{"formula": "MoO2Cl2 adsorbed on hydroxylated rutile SnO2(110), with 4.7 terminal OH and 4.7 bridging OH per nm²", "case": "intact molecule, surface coverage 0.78 nm^-2", "xc": "r2SCAN+rVV10", "shortest bond from adsorbate Mo to surface O [Å]": 2.22, "shortest hydrogen bond (O-H···O, from the surface's H to the acceptor) [Å]": 1.68, "largest change in Mo-Cl bond length on adsorption [Å]": 0.148, "largest change in Mo-O bond length on adsorption [Å]": 0.062}
{"formula": "MgO", "sg": "Fm-3m", "case": "C on Mg's site", "xc": "DD-RSH-CAM", "remark": "the host's gap may be too wide", "transition level above valence band (-2/-3) [eV]": 8.05, "transition level below conduction band (-2/-3) [eV]": 0.48}
{"formula": "bond scission of adsorbed CH3CH(CH3)CH3 that gives CH3C(CH3)CH3* and H* on ruthenium (0001)", "xc": "rev-vdW-DF2", "C-H distance in the transition state (breaking bond) [Å]": 1.56, "magnitude of the transition state's imaginary frequency (rigid slab) [cm-1]": 911, "net Bader charge on the adsorbate in the transition state [e]": -0.12, "zero-point correction to the forward barrier [eV]": -0.17}
{"formula": "TiN(111):F (one F in each N site of the next layer to grow)", "case": "tricarbonyl(trimethylenemethane)ruthenium adsorbed, 0.93 nm² surface unit cell", "xc": "r2SCAN+rVV10", "change in the cell's dipole moment on adsorption (positive if its positive end points outward) [e Å]": 0.33, "change in work function on adsorption [eV]": -0.65, "zero-point correction to the adsorption energy [eV]": 0.01, "harmonic entropy of adsorption (250 °C, 1 bar) [J/(mol K)]": -173}